Task: estimate the RPBE result for an isolated sheet of VSiCSn (remark: not the ground state).
Answer: N(E) within ~0.2 eV of EF 0.805 states/eV per atom, spin polarization near the Fermi level 41.36 % and maximum atom-resolved spin moment 3.622 μB

Q: What does DFT (r2SCAN) give for tetragonal Nb₂CaBaO₆ (P4/mmm) (remark: doubtful)?
A: The N(E) within ~0.2 eV of EF is 0.251 states/eV per atom.